Calculated properties

According to r2SCAN on HSE06 geometries, interstitial H in zircon-type hafnium orthosilicate (charge 0, spin 1/2, about C2 symmetry, nucleus: Hf with 8 O at 2.11 to 2.29 Å, 2.87 Å from the atom with the most spin, mean of 2 alike) (remark: this charge is never the stable one; the isotropic part lacks core polarization) has a ¹⁷⁷Hf Fermi contact hyperfine interaction of -3.49 MHz and a ¹⁷⁷Hf anisotropic hyperfine parameter b (A∥ = a + 2b) of -0.10 MHz. At the ωB97M-V//r2SCAN+rVV10 level, XeF2 adsorbed on amorphous Al2O3 with 7.2 F per nm² (coverage 0.90 per nm², intact) (remark: not checked against measurements; one small patch, and a learned potential made the glass; the surface is metastable, as it has a lower form; at best metastable, as a reacted form is lower in r2SCAN+rVV10) shows an adsorption energy, defined as E(adsorbate/surface) − E(surface) − E(free adsorbate) of -1.46 eV. According to r²SCAN, a complex of N-site O and the N vacancy in wurtzite gallium(III) nitride (P6_3mc) (charge 0, atom: O with 4 Ga at 1.93 to 2.20 Å, part of the defect) has a ground-state partial charge on oxygen from Bader analysis of -1.33 e. According to r2SCAN-D4//ωB97X-D3(BJ), the gas-phase ion-pair dissociation e⁻ + RuOF2 → RuF2⁺ + O⁻ + e⁻ (remark: not checked against measurements) has a thermodynamic threshold (T = 0 K) of 13.19 eV.